Computed values

Ga2O3 with an amorphous structure, Ga atom (bonded to 4 O; 3.14 Å from the defect) at an O vacancy (charge 0; the missing O was bonded to 3 Ga; nearest metals Ga at 1.6 Å, Ga at 1.6 Å, Ga at 3.0 Å, Ga at 3.1 Å and Ga at 3.8 Å); HSE06 on r2SCAN geometries (remark: such values missed their lab check; a learned potential made the glass; the sign means little, as η is near 1); quadrupole coupling C_Q of ⁷¹Ga: -29.7 MHz
isolated system of one neutral hafnium atom and one neutral osmium atom, lowest-energy state found, with respect to the isolated atoms; scalar-relativistic LDA (remark: not checked against measurements; lacks spin-orbit coupling, which matters here); interaction energy (1.8 Å apart): -5.590 eV; interaction energy (2 Å apart): -7.641 eV
gaseous ScCl3(C2H4), name: trichloro(ethylene)scandium; PBE0-D3(BJ)//ωB97X-D3(BJ) (remark: not checked against measurements); vertical ionization energy: 10.66 eV; adiabatic ionization energy (the cation is rearranged): 9.98 eV; vertical electron affinity: 1.22 eV; adiabatic electron affinity: 2.02 eV; anion vertical detachment energy: 2.81 eV
SiCl2F(ads) → SiClF(ads) + Cl(ads) on Si-terminated tetragonal MoSi2(112); rev-vdW-DF2 (remark: this method missed its lab check; the saddle has no imaginary mode on a rigid slab); activation barrier from the adsorbed reactant: 0.17 eV